DFT results

compound & symmetry & system & method & remark & result \\
\hline
wurtzite gallium(III) nitride & P6_3mc, No. 186 & B_Ga–Ca_Ga pair, charge 0, spin 1/2, about Cs symmetry, nucleus: Ga with 4 N at 1.88 to 1.96 Å, 1.96 Å from the atom with the most spin, mean of 2 alike & DD-PBE0 on HSE06 geometries & the isotropic part lacks core polarization & isotropic ⁶⁹Ga hyperfine coupling a -93.8 MHz; axial ⁶⁹Ga hyperfine coupling b (A∥ = a + 2b) -1.12 MHz \\
clean, 2×1-reconstructed (001) face of silicon & - & band of the scissor of BH2 bonded to C and Si (one mode per cell) at the reacting site after the step BH3(g) → BH2* + H* (at the two atoms of one dimer (bare Si and bare C)), cell covering 2.4 square nanometres & rev-vdW-DF2 & not checked against measurements; the product may have lower forms & infrared intensity (per cell, field normal to the surface) 9.1 km/mol \\
parallel-stacked bilayer BN sliding from the Ab Bc to the Ab Ca configuration & - & biaxial strain of -1%, stacking sequence read from the bottom up, capital letters denote anions & rev-vdW-DF2 & not checked against measurements & peak interlayer shear stress 259 MPa \\
H elimination from adsorbed CH3CHCH2 to adsorbed CH2CHCH2 on Si-terminated PtSi(011) (lattice axes b < a < c) carrying 15.8 preadsorbed Si/nm² & - & 1.58 nm² of surface per periodic cell & RPBE//rev-vdW-DF2 & the surface itself rearranges; the barrier may be too high, as the path starts above the reactants' lowest state; the search may have missed a lower arrangement of the layer & activation barrier from the adsorbed reactant 1.81 eV \\